Computed values

wurtzstannite copper cadmium germanium sulfide was studied in r²SCAN, where its net magnetic moment equals 0.00 μB per atom.
Within r²SCAN, Li₂NiSi [F4̄3m, cubic] is found to have a net magnetic moment of 0.00 μB per atom.